formula, symmetry, system, functional, remark, result
SiC, No. 156, "[11-20], [0001] shear strain component = +0.75%", MACE-MPA-0 (machine-learned potential), -, elastic strain energy 0.250 meV/atom; shearing stress 1.016 GPa
CoTiSi, No. 189, "[11-20], [0001] shear strain component = +1.5%", PET-OMat-S (machine-learned potential), -, elastic strain energy 1.092 meV/atom; shearing stress 1.802 GPa
ZnCN2, R-3m, "+2% uniaxial strain along [1-100], other dimensions held", r²SCAN+rVV10, -, elastic strain energy 1.894 meV/atom; uniaxial stress σ (positive in tension) 3.069 GPa
AlMg2NaSeS3, No. 8, (010) in-plane biaxial strain of +2%, DFT-r2SCAN, -, elastic strain energy 3.465 meV/atom; average in-plane stress (σxx + σyy)/2 (tensile > 0) 1.231 GPa
Mn2Pt3Co4, No. 12, "under biaxial strain of -3.6% in the (001) plane, other dimensions fixed", PET-OMat-S (machine-learned potential), -, elastic strain energy 14.17 meV/atom; average in-plane stress (σxx + σyy)/2 (tensile > 0) 2.130 GPa
HfTe5, No. 63, -1.5% strain applied along the [100] axis, r²SCAN+D3(BJ), -, elastic strain energy 1.254 meV/atom; uniaxial stress σ (positive in tension) -0.940 GPa
Ti3Si5C8, No. 156, (11-20) in-plane biaxial strain of +1%, DFT-PBEsol, -, elastic strain energy 2.601 meV/atom; average in-plane stress (σxx + σyy)/2 (tensile > 0) 4.063 GPa
Sr4Ag3Sn, Pmm2, +2% biaxial strain in the (001) plane, DFT-r2SCAN, doubtful, elastic strain energy 3.917 meV/atom
K4Au2PBi, No. 38, -1% strain applied along the [100] axis, DFT-r2SCAN, -, elastic strain energy 0.142 meV/atom; uniaxial stress σ (positive in tension) -0.122 GPa
Cu4PbSrO6, No. 12, -3% strain applied along the [100] axis, DFT-r2SCAN, -, elastic strain energy 8.474 meV/atom; uniaxial stress σ (positive in tension) -6.777 GPa
ZrMgF6, No. 123, "under biaxial strain of +2.4% in the (001) plane, other dimensions fixed", DFT-PBEsol, -, elastic strain energy 12.44 meV/atom; average in-plane stress (σxx + σyy)/2 (tensile > 0) 5.283 GPa
GaSCl, No. 38, (001) in-plane biaxial strain of -0.75%, DFT (LDA), doubtful: it relaxed to a cell whose proportions differ from the given one's by over 8%, elastic strain energy 0.967 meV/atom; average in-plane stress (σxx + σyy)/2 (tensile > 0) -0.680 GPa
In5GaP4Sb2, Pmm2, -0.8% biaxial strain in the (010) plane, DFT-r2SCAN, -, elastic strain energy 1.382 meV/atom; average in-plane stress (σxx + σyy)/2 (tensile > 0) -0.982 GPa
ZnTi2N MAX phase, -, (0001) in-plane biaxial strain of +1%, CHGNet 0.3.0 (machine-learned potential), -, elastic strain energy 1.514 meV/atom; average in-plane stress (σxx + σyy)/2 (tensile > 0) 1.893 GPa
ordered Hf0.6Ti0.4Se1.8Te0.2, No. 156, "-4.5% strain along [11-20], no Poisson relaxation", r²SCAN+D3(BJ), -, elastic strain energy 20.55 meV/atom; uniaxial stress σ (positive in tension) -6.032 GPa
Sn5MgSe6, No. 12, "[100], [010] shear strain component = +3.6%", DFT-r2SCAN, -, elastic strain energy 2.296 meV/atom; shearing stress 0.800 GPa